Simulation summary

Within DFT (PBEsol), triclinic Al1 Mg2 Zn1 in #1 is found to have a volume per atom of 18.5 Å³/atom.
hexagonal In2 Lu6 Pd1 in #189 was studied in DFT (r2SCAN), where its volume per atom equals 26.0 Å³/atom.